Computed values

Formula  Space group  Case  Method  Remark  ²⁵Mg isotropic hyperfine coupling constant [MHz]  Axial component b of the ²⁵Mg hyperfine tensor (A∥ = A_iso + 2b) [MHz]
magnesium oxide (MgO)  Fm-3m, cubic  Na-vacancy pair (Na_Mg–V_Mg), charge -1, spin 1, about C2v symmetry, nucleus: Mg with 6 O at 2.04 to 2.15 Å, 2.15 Å from the atom with the most spin, mean of 4 alike  HSE06  the isotropic part lacks core polarization  1.15  -0.12
4H-silicon carbide  -  Mg-P pair (Mg_Si–P_Si), 4H polytype, charge +1, spin 1, on the quasi-cubic site of Si and the quasi-cubic site of Si, about C1 symmetry, nucleus: Mg with 4 C at 2.08 to 2.15 Å, part of the defect, 2.15 Å from the atom with the most spin  PBEsol on HSE06 geometries  the isotropic part lacks core polarization  2.34  1.26
hexagonal boron nitride  -  Mg-N pair (Mg_B–N_B), at the measured lattice, charge +2, spin 1/2, about C1 symmetry, nucleus: Mg with 4 N at 1.94 to 2.11 Å, part of the defect, 1.97 Å from the atom with the most spin  r²SCAN on HSE06 geometries  the isotropic part lacks core polarization  6.51  -0.59
wurtzite GaN  P63mc  Mg on Ga's site next to Mg on Ga's site, charge -1, spin 1/2, about Cs symmetry, nucleus: Mg with 4 N at 2.00 to 2.14 Å, part of the defect, 2.14 Å from the atom with the most spin  r²SCAN on HSE06 geometries  the isotropic part lacks core polarization  4.51  -1.18
wurtzite aluminum nitride  P63mc, hexagonal  Li-Mg pair (Li_Al–Mg_Al), charge -1, spin 1, about Cs symmetry, nucleus: Mg with 4 N at 2.01 to 2.05 Å, part of the defect, 2.02 Å from the atom with the most spin  HSE06  the isotropic part lacks core polarization  1.76  -0.31
carbon (C)  Fd-3m, cubic  Mg-N pair (Mg_C–N_C), charge +1, spin 1, about C3v symmetry, nucleus: Mg with 1 N at 1.80 Å and 11 C at 1.87 to 2.55 Å, part of the defect, 1.87 Å from the atom with the most spin  DD-PBE0 on HSE06 geometries  the isotropic part lacks core polarization  12.5  3.59